According to PBEsol, rhombohedral BaSrNBr (R3m) has a ΔE_f of -1.40 eV per atom.
According to HSE06, tetragonal CaCuAl6 (P4/mmm) has a ΔE_f of -0.20 eV per atom.
According to AM05, orthorhombic Sr2ZnSbAs (Cmc2_1) (remark: doubtful: it includes the strain energy of another functional's geometry) has a ΔE_f of -0.86 eV per atom.
At the r2SCAN level, trigonal ordered Ti0.5Zr0.5Se0.5Te1.5 (P3m1) (remark: doubtful: it includes the strain energy of another functional's geometry) shows a ΔE_f of -0.95 eV per atom.